Computed values

- Cu (copper) [Fm-3m, no. 225], cleavage along a (100) plane doped with Ru at Cu sites, 3.92 Ru per nm² or 1 per 4 primitive cells of the plane, neutral cell, cut between atomic planes 1.79 Å apart: r²SCAN (remark: this method missed its lab check) E_seg per Ru atom (bulk → relaxed cleavage surface, negative values weaken cohesion) 0.50 eV, relative change in relaxed work of separation with respect to the pure crystal 9.0 %